| Formula | Symmetry | Case | Method | Remark | Result |
|---|---|---|---|---|---|
| β-Si3N4(0001) with 6.0 NH2/nm² and 6.0 NH/nm² | - | band of the antisymmetric N-H stretch of hydrogen-bonded NH2 bonded to Si (the lower in wavenumber of 2 such; 3 modes per cell) at the reacting site after the step N-MoF5* + NH3 → N-MoF4(NH2)* + HF (earlier: MoF6 binds at N-H and loses F as HF; one surface proton had also moved), 1.5 nm² cell | PBEsol | not checked against measurements; the product may have lower forms; rough, from few k-points | I_IR per cell (in-plane, x + y) 440 km/mol |
| orthorhombic palladium monosilicide (PdSi) | #62 | off-center N on the Pd site | PBEsol + defect scattering theory | not checked against measurements | average residual resistivity per at.% over crystal directions, dilute limit 28.7 μΩ cm per at.% |
| amorphous In-Ga oxide (In:Ga = 1:1) | - | O atom (bonded to 3 In; to 4 In and 1 Ga without the defect; 3.53 Å from the defect) at an O vacancy holding two H (charge +2; as one H on metal and a hydroxyl; the missing O was bonded to 1 In and 2 Ga; nearest metals Ga at 1.8 Å, Ga at 1.9 Å, In at 2.4 Å, Ga at 3.4 Å and In at 3.8 Å) | r2SCAN | not checked against measurements; a learned potential made the glass; without the cell's charged background, about 0.2 eV higher per unit of positive charge; with the core hole its sign may differ | initial-state chemical shift of the O 1s binding energy from its mean in the defect-free film -0.40 eV; initial-state chemical shift of the O 1s XPS binding energy from the same atom's defect-free value -0.07 eV |
| one He atom on free-standing graphene with a 21.8° tilt boundary of pentagons and heptagons | - | - | rev-vdW-DF2 on r2SCAN+rVV10 geometries | r2SCAN+rVV10 missed its lab check on the few such cases measured | ΔE_ads in the physisorption well (negative when bound) -0.023 eV |